| Crystal | Space group | Case | Theory | Result |
|---|---|---|---|---|
| Ta₅Co (100) surface | C2/m, No. 12 | 14.4 Å thick film | DFT (PBEsol) | density of states within about 0.2 eV of the Fermi level 1.071 states/eV per atom |
| MgPb₃Sn₂Se₆ | P3m1, No. 156 | - | BEEF-vdW | formation energy -0.6 eV per atom |
| SrPd₃P | C2/m, No. 12 | neutral Pᵢ defect, pure-element reservoirs, 30-atom supercell | r2SCAN meta-GGA | formation energy 1.0 eV |
| Ta4WC5 | I4/mmm | (110) surface, 8.8 Å film | HSE06 hybrid DFT | density of states within about 0.2 eV of the Fermi level 0.267 states/eV per atom |